Computed values

Formula, System, Theory, Remark, Result
Pd_Ru in a-Ru72B28, mean over sites, r2SCAN meta-GGA, not checked against measurements; a learned potential made the glass; some hops differ from the host atom's; sites were chosen for an easy hop of the host's atom, "dopant–vacancy pair binding energy, adjacent Ru vacancy, positive if attractive 0.37 eV"
Pt_Ru in a-Ru50Ta50, mean over sites, RPBE on r²SCAN geometries, not checked against measurements; a learned potential made the glass; only 2 sites gave a value; sites were chosen for an easy hop of the host's atom, "dopant–vacancy pair binding energy, adjacent Ru vacancy, positive if attractive 0.16 eV; activation barrier for a jump into an adjacent vacant Ru site 0.69 eV"